1. MoC (space group P-6m2), vacancy-mediated migration of Ti, on Mo's site, paired with a vacancy of Mo, rich limits set by the pure elements or spontaneous vacancies, ignoring other compounds: RPBE on r²SCAN geometries (remark: the same calculation in r2SCAN missed its lab check; diffusion in real samples may be far faster) activation energy of diffusion with equilibrium vacancies, Mo-rich 8.23 eV, activation energy of diffusion with equilibrium vacancies, C-rich 7.86 eV
2. PtAl2 (space group Fm-3m), vacancy-mediated migration of Sc, on Al's site, paired with a vacancy of Al, rich limits set by the pure elements or spontaneous vacancies, ignoring other compounds: r²SCAN (remark: this method missed its lab check; diffusion in real samples may be far faster) activation energy of diffusion with equilibrium vacancies, Pt-rich 1.84 eV, activation energy of diffusion with equilibrium vacancies, Al-rich 3.29 eV
3. NiSi2 (space group Fm-3m), vacancy-mediated migration of Hf, on Ni's site, paired with a vacancy of Ni, rich limits set by the pure elements or spontaneous vacancies, ignoring other compounds: RPBE on r²SCAN geometries (remark: the same calculation in r2SCAN missed its lab check; diffusion in real samples may be far faster) activation energy of diffusion with equilibrium vacancies, Ni-rich 3.70 eV, activation energy of diffusion with equilibrium vacancies, Si-rich 2.76 eV
4. RhAl (space group Pm-3m), Co migration by the vacancy mechanism, on Rh's site, paired with a vacancy of Rh, rich limits set by the pure elements or spontaneous vacancies, ignoring other compounds: optB86b-vdW on r²SCAN geometries (remark: the same calculation in r2SCAN missed its lab check; an upper bound; diffusion in real samples may be far faster) activation energy of diffusion with equilibrium vacancies, Rh-rich 5.04 eV, activation energy of diffusion with equilibrium vacancies, Al-rich 3.31 eV
5. NbN (space group P-6m2), vacancy-mediated migration of Pd, on N's site, paired with a vacancy of N, rich limits set by the pure elements or spontaneous vacancies, ignoring other compounds: PBEsol on r²SCAN geometries (remark: the same calculation in r2SCAN missed its lab check; an upper bound; diffusion in real samples may be far faster) activation energy of diffusion with equilibrium vacancies, Nb-rich 4.23 eV, activation energy of diffusion with equilibrium vacancies, N-rich 6.89 eV
6. MoSi2 (space group I4/mmm), vacancy-mediated migration of Sc, on Mo's site, paired with a vacancy of Mo, rich limits set by the pure elements or spontaneous vacancies, ignoring other compounds: r²SCAN (remark: this method missed its lab check; may not be converged with the cell's size; an upper bound; diffusion in real samples may be far faster) activation energy of diffusion with equilibrium vacancies, Mo-rich 10.09 eV, activation energy of diffusion with equilibrium vacancies, Si-rich 8.68 eV
7. HfN (space group Fm-3m), vacancy-mediated migration of Sn, on Hf's site, paired with a vacancy of Hf, rich limits set by the pure elements or spontaneous vacancies, ignoring other compounds: optB86b-vdW on r²SCAN geometries (remark: the same calculation in r2SCAN missed its lab check; diffusion in real samples may be far faster) activation energy of diffusion with equilibrium vacancies, Hf-rich 5.45 eV, activation energy of diffusion with equilibrium vacancies, N-rich 3.79 eV
8. Nb2N (space group P-31m), vacancy-mediated migration of Cr, on Nb's site, paired with a vacancy of Nb, rich limits set by the pure elements or spontaneous vacancies, ignoring other compounds: r²SCAN (remark: this method missed its lab check; diffusion in real samples may be far faster) activation energy of diffusion with equilibrium vacancies, Nb-rich 5.48 eV, activation energy of diffusion with equilibrium vacancies, N-rich 3.90 eV